Computed values

In2NTi2 (space group #166); r2SCAN+D3(BJ)-ATM; density of states within about 0.4 eV of the Fermi level 0.509 states/eV per atom
AlGaNiY (space group #36); vdW-DF3-opt2; density of states within about 0.4 eV of the Fermi level 0.457 states/eV per atom; energy of mixing from YNiGa2 and YNiAl2 in the Cmcm structure 1.872 meV/atom
MgPd7Te2 (space group #139); PBEsol; density of states within about 0.4 eV of the Fermi level 0.435 states/eV per atom
Ca6LaTe8 (space group #139), neutral H interstitial (H_{i}), 30-atom supercell; HSE06; density of states within about 0.4 eV of the Fermi level 0.278 states/eV per atom
Y3Pd2 (space group R-3), Hf substituting for Y (10-fold site), 1 in 18; r2SCAN; density of states within about 0.4 eV of the Fermi level 0.948 states/eV per atom
Mo2S7TeTi2 (space group #156), substitutional Zr on the Ti site (Zr_{Ti}) (3-fold site), substitution level 1/8; r2SCAN+D3(BJ); density of states within about 0.4 eV of the Fermi level 0.290 states/eV per atom; spin polarisation near the Fermi level 22.02 %; net spin moment of the cell 2.884 μB; largest spin moment on one atom 0.539 μB
Au2Sr3 (space group #148), substitutional Ga on the Au site (Ga_{Au}), substitution level 1/12; HSE06; density of states within about 0.4 eV of the Fermi level 0.602 states/eV per atom
Al6NiRu5 (space group #123), substitutional Au on the Ru site (Au_{Ru}) (site 2 of 3), substitution level 1/20; r2SCAN; density of states within about 0.4 eV of the Fermi level 0.557 states/eV per atom
F6LiSrZn (space group #149), neutral F vacancy (V_{F}), 27-atom supercell; HSE06; density of states within about 0.4 eV of the Fermi level 0.473 states/eV per atom
Hf2Nb2S5Te3 (space group #6), substitutional As on the Te site (As_{Te}) (site 3 of 3), substitution level 1/6; r2SCAN+D3(BJ); density of states within about 0.4 eV of the Fermi level 0.419 states/eV per atom
S2Se6Sn3Ta (space group #156), neutral S on the Se site (S_{Se}) (site 5 of 6), 36-atom supercell; r2SCAN; density of states within about 0.4 eV of the Fermi level 0.207 states/eV per atom
AgBaMg2Si (space group #107), neutral Si on the Mg site (Si_{Mg}), 25-atom supercell; PBEsol; density of states within about 0.4 eV of the Fermi level 0.430 states/eV per atom
Co2MnSi (space group #123), neutral Mn vacancy (V_{Mn}), 32-atom supercell; PBEsol; density of states within about 0.4 eV of the Fermi level 0.510 states/eV per atom; net spin moment of the cell 33.05 μB; largest spin moment on one atom 2.830 μB
Pt2Cu5Zn (space group Pbam), Ga substituting for Cu (site 3 of 3), 1 in 20; vdW-DF2; density of states within about 0.4 eV of the Fermi level 0.217 states/eV per atom
Cu2Nb (space group #194), neutral Cu vacancy (V_{Cu}) (site 1 of 2), 36-atom supercell; PBEsol; density of states within about 0.4 eV of the Fermi level 1.092 states/eV per atom
1T-Te2Zr, substitutional Li on the Zr site (Li_{Zr}), substitution level 1/9; BEEF-vdW; density of states within about 0.4 eV of the Fermi level 0.377 states/eV per atom
Au3Cu (space group Pm-3m); r2SCAN+rVV10; density of states within about 0.4 eV of the Fermi level 0.256 states/eV per atom
Y2Zn5Si (space group P21/m), Al substituting for Zn (3-fold site), 1 in 20; HSE06; density of states within about 0.4 eV of the Fermi level 0.278 states/eV per atom
LiO8 (space group #2), substitutional Mg on the Li site (Mg_{Li}), substitution level 1/4; rVV10 (remark: doubtful: a missing or small moment may come from starting with too little spin, or none); density of states within about 0.4 eV of the Fermi level 0.348 states/eV per atom
PdAuSn4 (space group P4/mmm), Sb substituting for Sn, 1 in 16; SOGGA11; density of states within about 0.4 eV of the Fermi level 0.458 states/eV per atom
Ga2La2Mg (space group #127), substitutional Li on the Ga site (Li_{Ga}), substitution level 1/12; r2SCAN+SOC; density of states within about 0.4 eV of the Fermi level 0.948 states/eV per atom
AlB2 (space group #191); r2SCAN+rVV10; density of states within about 0.4 eV of the Fermi level 0.121 states/eV per atom
PtS6SnTa (space group #1); HSE06 (remark: doubtful: the cell's symmetry or starting geometry may have kept it from a lower structure); density of states within about 0.4 eV of the Fermi level 0.262 states/eV per atom
BiCa5Ir2 (space group #69), neutral Ir on the Ca site (Ir_{Ca}) (14-fold site), 32-atom supercell; PBEsol; density of states within about 0.4 eV of the Fermi level 0.519 states/eV per atom
AuSn3Sr3 (space group #2), neutral Sn vacancy (V_{Sn}) (next to 1 Au and 1 Sn), 28-atom supercell; r2SCAN; density of states within about 0.4 eV of the Fermi level 0.305 states/eV per atom
ordered W1.5Mo1.5Ni (space group #99); optB86b-vdW; density of states within about 0.4 eV of the Fermi level 0.867 states/eV per atom
Ag5CaF8 (space group #82); HSE06 (remark: doubtful: the cells may be in different spin or electronic states, so their differences needn't come from the stated change); density of states within about 0.4 eV of the Fermi level 0.184 states/eV per atom
AgAu5Ga (space group #123); PBEsol; density of states within about 0.4 eV of the Fermi level 0.305 states/eV per atom
AgIn3La2 (space group #156); PBEsol; density of states within about 0.4 eV of the Fermi level 0.457 states/eV per atom
MoReSe4 (space group Pmmn); r2SCAN+SOC; density of states within about 0.4 eV of the Fermi level 0.402 states/eV per atom
antiperovskite Sc3InN (space group Pm-3m), Li substituting for In, 1 in 8; revTPSS; density of states within about 0.4 eV of the Fermi level 0.508 states/eV per atom
GeTiV (space group #139), neutral N interstitial (N_{i}), 30-atom supercell; r2SCAN-L; density of states within about 0.4 eV of the Fermi level 0.546 states/eV per atom